PBEsol on rescaled r²SCAN geometries run on Al (Fm-3m, No. 225), H_i-S_Al defect pair (S off-center), supercell, N_sites = 108 (remark: not checked against measurements; takes r2SCAN's k-mesh correction, which is too large for this functional; may include binding to the vacancy beside S; only an order of magnitude, with no vibrational entropy) finished: log10 of the equilibrium association constant K = [XY]/([X][Y]) in dilute solution at 100 °C (pair and free-solute concentrations per host atom) = 3.6, log10 of the equilibrium association constant K = [XY]/([X][Y]) in dilute solution at 400 °C (pair and free-solute concentrations per host atom) = 2.0
RPBE on rescaled r²SCAN geometries run on Cu (Fm-3m), F-P pair (F on Cu's site and P on Cu's site), 108-site supercell (remark: not checked against measurements; the two sharing one site, which wasn't tried, may be lower; only an order of magnitude, with no vibrational entropy) finished: log10 of the equilibrium association constant K = [XY]/([X][Y]) in dilute solution at 100 °C (pair and free-solute concentrations per host atom) = 3.1, log10 of the equilibrium association constant K = [XY]/([X][Y]) in dilute solution at 400 °C (pair and free-solute concentrations per host atom) = 1.7